We ran PBEsol on the fcc Cu(111) / Ir2Si-terminated MnP-type IrSi(101) junction (layers listed bottom to top, 10:2 commensurate supercell, up to 2.2% strain, close-packed directions misaligned by 7° between successive crystals) (remark: the same calculation in r2SCAN missed its lab check; an idealized interface) and found that its adhesion work of IrSi atop Cu is 3.12 J m⁻².
We ran RPBE on the coincidence interface of Si-terminated CoSi2(111) with N-terminated WC-type TaN(0001) (matched at 7:12 surface cells, rotated by 10.9°, TaN strained by -2.2% and -2.2%) (remark: the same calculation in r2SCAN missed its lab check; an idealized interface; a lower structure may exist; the clean interface may be only metastable; the parted face is only metastable) and found that its W_adh is 2.13 J m⁻² and its ideal work of separation, with no transfer of interfacial atoms between the faces is 2.13 J m⁻².
When the CsCl-type NiAl(110) / 4 atomic planes of bcc Ta(110) / CsCl-type NiAl(110) junction (listed from the bottom up, matched at 4:6:4 surface cells, each crystal's close-packed rows turned from the last one's by 16° then 16°) is calculated with r2SCAN (remark: this method missed its lab check; an idealized interface), the W_adh between Ta and the upper NiAl slab is 3.85 J m⁻².
We ran r2SCAN on the fcc Ir(111) / Al-terminated θ-CuAl2(110) junction (stack given from the bottom up, 3/1 in-plane cell matching, maximum strain 2%, parallel close-packed rows) (remark: this method missed its lab check; an idealized interface) and found that its adhesion work of CuAl2 atop Ir is 3.69 J m⁻².
We ran r2SCAN on the bcc Mo(110) / 4 atomic planes of fcc Ir(111) / bcc Mo(110) junction (listed from the bottom up, matched at 14:15:14 surface cells, strained by up to 1.5%, each crystal's close-packed rows turned from the last one's by 11° then 11°) (remark: this method missed its lab check; an idealized interface) and found that its work of adhesion between the iridium and the upper molybdenum is 5.19 J m⁻².
When the hcp/hcp Os/Ru (0001) heterointerface (layers bottom-up, max. strain 0.6%, close-packed directions parallel) is calculated with r2SCAN (remark: this method missed its lab check; an idealized interface), the work of adhesion between the lower Os and the upper Ru is 6.18 J m⁻².
When the Ta-terminated rock-salt TaN(111) / bcc Mo(110) junction (layers listed bottom to top, 5:6 commensurate supercell, up to 0.7% strain, close-packed directions misaligned by 19° between successive crystals) is calculated with r2SCAN (remark: this method missed its lab check; an idealized interface), the W_ad (Mo on TaN) is 5.21 J m⁻².
When Mo(110) under a methylated silica monolayer that faces it with 4 methyl groups per Si8O12 cell (simplified model of a low-permittivity dielectric) is calculated with rev-vdW-DF2 (remark: not checked against measurements; an idealized interface), the W_adh is 0.151 J m⁻².
When the C11b MoSi2(110) / 4 atomic planes of rock-salt TiN(001) / C11b MoSi2(110) junction (bottom-to-top order, 6:12:6 commensurate interface supercell (surface cells per layer), max. strain 2.5%, layer-to-layer twist of close-packed rows 3°, then 3°) is calculated with RPBE (remark: the same calculation in r2SCAN missed its lab check; an idealized interface), the work of adhesion between the TiN and the upper MoSi2 is 0.82 J m⁻².
When the fcc Cu(111) / Nb-terminated A15 Nb3Al(001) junction (layers listed bottom to top, 15:3 commensurate supercell, up to 1.7% strain, close-packed directions misaligned by 16° between successive crystals) is calculated with RPBE (remark: the same calculation in r2SCAN missed its lab check; an idealized interface), the adhesion work of Nb3Al atop Cu is 2.66 J m⁻².
When the fcc Cu(111) / C40 NbSi2(0001) junction (listed from the bottom up, matched at 4:1 surface cells, strained by up to 2.7%, each crystal's close-packed rows turned from the last one's by 28°) is calculated with RPBE (remark: the same calculation in r2SCAN missed its lab check; an idealized interface), the adhesion work of NbSi2 atop Cu is 2.56 J m⁻².
When the CsCl-type NiAl(110) / Si-terminated fluorite CoSi2(111) junction (listed from the bottom up, strained by up to 2.8%, each crystal's close-packed rows turned from the last one's by 9°) is calculated with PBEsol (remark: the same calculation in r2SCAN missed its lab check; an idealized interface), the work of adhesion between NiAl (bottom) and CoSi2 (top) is 2.68 J m⁻².
We ran r2SCAN on the fcc Cu(111) / Al-terminated Cmmm Al2Ti(001) junction (layers listed bottom to top, 18:4 commensurate supercell, up to 2.5% strain, close-packed directions misaligned by 2° between successive crystals) (remark: this method missed its lab check; an idealized interface) and found that its adhesion work of Al2Ti atop Cu is 2.95 J m⁻².
We ran r2SCAN on the contact between hcp Ru(0001) (bottom) and fcc Ir(111) (top) (the lowest in energy of 3 small samples, listed from the bottom up, strained by up to 0.3%, close-packed rows parallel, with about 50% of the atoms exchanged at random between the two interfacial planes) (remark: this method missed its lab check; the mixing is imposed, and needn't be stable) and found that its work of adhesion (W_adh) between the lower ruthenium and upper iridium slabs, including the energy to unmix the interface is 5.66 J m⁻².
We ran r2SCAN+rVV10 on the MnP-type NiSi(010) / one sheet of graphene / MnP-type NiSi(010) junction (layers listed bottom up, coincidence at 3:16:3 surface cells, strain ≤ 1.9%, successive twists 10° then 10° between close-packed directions, zigzag direction for the 2D sheet) (remark: the same calculation in r2SCAN missed its lab check; an idealized interface; a lower structure may exist) and found that its work of adhesion (between the graphene and the upper NiSi) is 0.45 J/m².
When the fcc Cu(111) / 11 atomic planes of N-terminated rock-salt TiN(111) / fcc Cu(111) junction (listed from the bottom up, matched at 13:9:13 surface cells, strained by up to 1%, each crystal's close-packed rows turned from the last one's by 14° then 14°, the two leads aligned) is calculated with r2SCAN (remark: this method missed its lab check; an idealized interface), the thermodynamic work of adhesion, upper copper on TiN is 1.85 J m⁻².
We ran PBEsol on the hcp Ru(0001) / 3 atomic planes of N-terminated rock-salt TiN(111) / fcc Rh(111) junction (listed from the bottom up, matched at 9:7:9 surface cells, strained by up to 1.4%, each crystal's close-packed rows turned from the last one's by 19° then 19°) (remark: the same calculation in r2SCAN missed its lab check; an idealized interface) and found that its work of adhesion of the interface between the lower Ru and the TiN layer is 3.59 J m⁻² and its thermodynamic work of adhesion, upper rhodium on TiN is 2.30 J m⁻².
When the hcp Ru(0001) / Ta-terminated NaCl-structure TaN(111) / hcp Ru(0001) heterostructure, the TaN being 15 atomic planes thick (bottom-to-top order, 4:3:4 commensurate interface supercell (surface cells per layer), max. strain 0.3%, layer-to-layer twist of close-packed rows 30°, then 30°) is calculated with r2SCAN (remark: this method missed its lab check; an idealized interface; a lower structure may exist), the thermodynamic work of adhesion, upper ruthenium on TaN is 5.84 J m⁻².
When the interface between fcc Ir(111) and CsCl-type RuAl(110) (stack given from the bottom up, 15/8 in-plane cell matching, maximum strain 1.7%, parallel close-packed rows) is calculated with PBEsol (remark: the same calculation in r2SCAN missed its lab check; an idealized interface), the adhesion work of RuAl atop Ir is 5.01 J m⁻².
When the C54 TiSi2(001) / 4 atomic planes of Mo2N (fcc metal with ordered N in half of its octahedral holes)(001) / C54 TiSi2(001) junction (bottom crystal first, 7:8:7 matched surface cells, up to 2% strain, close-packed rows rotated 14° in the second crystal and 14° from those in the third, indexed with a < b < c) is calculated with RPBE (remark: the same calculation in r2SCAN missed its lab check; an idealized interface), the work of adhesion between the Mo2N and the upper TiSi2 is 2.52 J m⁻².
When the D022 Al3Ti(112) / 7 atomic planes of Ta-terminated rock-salt TaN(111) / D022 Al3Ti(112) junction (layers given from bottom to top, coincidence supercell of 3:10:3 surface cells, strain ≤ 1.5%, close-packed directions rotated by 28° then 28° from one crystal to the next, both leads in the same orientation) is calculated with PBEsol (remark: the same calculation in r2SCAN missed its lab check; an idealized interface), the work of adhesion between the TaN and the upper Al3Ti is 4.08 J m⁻².
When the face-centred cubic Cu(111) contact with a 3-atomic-layer rocksalt-structure TaN(111) interlayer, Ta-terminated (stack listed bottom to top, 13:9:13 surface unit cells, maximum strain 1.5%, twist between close-packed rows of successive crystals 14° then 14°, leads twinned) is calculated with RPBE (remark: the same calculation in r2SCAN missed its lab check; an idealized interface), the thermodynamic work of adhesion, upper copper on TaN is 3.21 J m⁻².
We ran RPBE on the fcc Cu(111) / B32 LiAl(110) junction (listed from the bottom up, matched at 10:2 surface cells, strained by up to 1.2%, each crystal's close-packed rows turned from the last one's by 6°) (remark: the same calculation in r2SCAN missed its lab check; an idealized interface) and found that its adhesion work of LiAl atop Cu is 1.80 J m⁻².
We ran RPBE on the bcc W(110) / 1 atomic plane of bcc Mo(110) / bcc W(110) junction (layers bottom-up, max. strain 0.4%, close-packed directions parallel) (remark: the same calculation in r2SCAN missed its lab check; an idealized interface) and found that its work of adhesion between the molybdenum and the upper tungsten is 5.82 J m⁻².